formula	space group	system	theory	remark	result
Pd5Ag4	I4/mmm	-	PBEsol	-	V/N 15 Å^3/atom
K2 Se5 Sn2 Te1	No. 1	-	mBJ	doubtful	conduction-band effective mass 0.84 mₑ
Ca1 Ge2 Ir2	No. 139	-	HISS	-	calculated E_gap 0.0 eV
As1 Au1 O2	No. 11	(001) plane strained biaxially by +1.6%, remaining dimensions unchanged	PBEsol	-	mean nearest-neighbour distance 1.917 Å; minimum first-shell coordination distance d_min of Au 2.045 Å; maximum first-shell bond length around gold 2.060 Å